DFT results

| formula | space group | system | method | remark | result |
|---|---|---|---|---|---|
| bare α-Al2O3 (0001) substrate | - | surface Al atom (bonded to 3 O, and to Cl of the adsorbate; 0.4 Å above the adsorbate-free surface's top heavy atom; one of 3 alike) beside intact adsorbed TiCl4, coverage 0.73 per nm² | r²SCAN on r²SCAN+rVV10 geometries | partly dissociated, with a bond stretched by over 18% | Bader charge of Al (ground state) 2.46 e; Bader charge of Al (with the core hole, counting its charge) 2.87 e |
| silylation channel of the gas-phase Rh(CH2CHCH2)3 + Si2H6 reaction leading to Rh(CH2CHCH2)2(SiH3) + SiH3CH2CHCH2 | - | - | r²SCAN-D4//ωB97X-D3(BJ) | not checked against measurements | reaction enthalpy at 298 K -36.4 kJ/mol |
| Cl/Si(100)-(2×1) at one Cl per dimer atom | - | reaction PH3 → PH2* + H* (opening one of the surface's Si-Si bonds), 1.18 nm² cell, gas at 10 Pa | transition-state theory on rev-vdW-DF2//r²SCAN+rVV10 | this method missed its lab check on sticking probabilities; the product can fall back, so it assumes a further step that takes 1 s; with estimated vibrations | log10 of the net rate per site in s⁻¹, ignoring competing reactions (150 °C) -18.8; log10 of the net rate per site in s⁻¹, ignoring competing reactions (250 °C) -17.5; log10 of the net rate per site in s⁻¹, ignoring competing reactions (350 °C) -16.8; log10 of the net rate per site in s⁻¹, ignoring competing reactions (450 °C) -16.2 |
| bare (100) face of TiN | - | reaction [C2H3O2]* + MoF6 → F* + [C2H3O2]MoF5* at a full inhibitor layer of acetic acid (bound by AcOH → C2H3O2* + ½ H2; 5.6 per nm²), 1.78 nm² cell | rev-vdW-DF2//r²SCAN+rVV10 | not checked against measurements; from a constrained structure, not a true saddle; its electronic state is in doubt; the adsorbed precursor is ionized, so this holds only at about one per cell | activation barrier (from the adsorbed state) 0.97 eV |
| GeH4 on amorphous SiO2 with 4.1 Si-CH3 groups/nm² | - | coverage 0.69 per nm², intact | r²SCAN+rVV10 | one small patch, and a learned potential made the glass | shortest nonbonded distance from adsorbate Ge to surface O 3.39 Å; largest change in Ge-H bond length on adsorption 0.005 Å |
| ruthenium aluminide | Pm-3m | surface step running in the [011] direction on the (100) facet with aluminum termination, unreconstructed, one layer high, from the vicinal (2 -1 1) surface with terraces 4.2 Å wide, lowest-energy edge termination in PBEsol at midway chemical potentials, whose least coordinated atom is Al with 6 neighbours, stoichiometric | GGA-PBEsol | such dipoles came out smaller than the few measured ones | step dipole moment per period (positive if it lowers the work function) -0.618 D |
| amorphous SiO2 capped with amorphous HfO2 | - | O atom (bonded to 2 Si at 1.62 to 1.69 Å and 1 Hf at 2.40 Å; 2.5 Å from the defect's centre; 0.8 Å into the amorphous SiO2 from the interface) at an O vacancy with added F (charge +1; 0.1 Å into the amorphous HfO2 from the interface) in a stack | HSE06 ΔSCF | atoms' shifts narrowly missed their lab check; one small model of the interface; includes this model's interface dipole | core-level O 1s binding-energy shift (relative to the mean line inside the amorphous HfO2 without the defect) 3.04 eV |
| Mo-terminated A15 Mo3Al(100) with a flat, clean surface | - | primitive surface cell | r²SCAN | not checked against measurements | fraction of electrons reflected into another band 0.19 |
| Σ5 (001) twist grain boundary in bcc Fe | - | - | r²SCAN | r2SCAN probably overstates its magnetism | shortest Fe-Fe distance 2.43 Å |
| the Σ3 (55-1)/(117)[1-10] asymmetric tilt grain boundary in fluorite NiSi2 | - | - | GGA-PBEsol | not checked against measurements | grain boundary energy 0.785 J/m² |
| single Ni atom on freestanding graphene with a divacancy whose 4 edge carbons each bind a single H | - | - | r²SCAN+rVV10 | not checked against measurements; a trap on the path costs more to leave; leaving the opening costs more | barrier to pass through the sheet from where it lands 0.32 eV |
| *N2O → *NO + *N over Cu(111) | - | - | optB88-vdW//rev-vdW-DF2 | not checked against measurements | reaction energy (each species adsorbed separately) 0.89 eV |